r2SCAN gives Co9Hf2Si8 [P6/mmm, hexagonal] (remark: the magnetic order is undecided) a total magnetic moment per atom of 0.0 μB/atom.
PBEsol gives Mn5Cr4Mo2 [R-3m, rhombohedral] a total magnetic moment per atom of 0.0 μB/atom.
PBE gives NbBaCsSe4 [P21, monoclinic] a total magnetic moment per atom of 0.0 μB/atom.
r2SCAN+rVV10 predicts that RbSnICl2 [Pnma] has a total magnetic moment per atom of 0.0 μB/atom.
PBE gives Al2PtIrY [I4mm, tetragonal] a total magnetic moment per atom of 0.0 μB/atom.
r2SCAN predicts that VAgLi2S4 [P-42m, tetragonal] has a total magnetic moment per atom of 0.0 μB/atom.
PBE predicts that DyMoB3 [P21/m] (remark: 4f moments left out) has a total magnetic moment per atom of 0.0 μB/atom.
HSEsol gives ZnSiP2 [P-4m2, tetragonal] a total magnetic moment per atom of 0.0 μB/atom.